DFT results

r2SCAN+rVV10 run on orthorhombic strontium stannate [Pnma], (010) surface plane finished: surface energy = 1.5 J/m2
r2SCAN run on intermetallic FeCo2 [I4/mmm], (102) surface plane finished: work function = 4.5 eV
a hydrogen-like model (on r2SCAN's band mass) run on cesium palladium carbide (Cs2PdC2) [P-3m1], interstitial K (remark: a hydrogen-like estimate) finished: defect's donor level, below the conduction-band bottom = 0.06 eV, defect's deepest level, from the nearer band edge = 0.06 eV
r2SCAN+rVV10 run on Ca2In2S5 [P-3m1] finished: energy of a vacancy of S in a face = 3.01 eV
r2SCAN run on Sr24Hf3ZrO32 [Pm-3m] finished: formation energy = -3.2 eV/atom
r2SCAN run on stannite-type copper zinc germanium sulfide finished: density-of-states mass of the electrons = 0.19 mₑ, density-of-states mass of the holes = 1.54 mₑ, electrons' least distance to the next band, among the states near their edge = 1.30 eV, electron mass in the lightest direction = 0.19 mₑ, electron mass in the heaviest direction = 0.22 mₑ, distance from the electrons' edge to the other spin's = 0.00 eV
r2SCAN+rVV10 run on Ge5Se6 [C2/m] finished: shear modulus = 26 GPa, Young's modulus = 67 GPa
r2SCAN run on potassium technetium nitride (K3TcN3) [P2_1/c] finished: magnetic moment = 0.0 μB/atom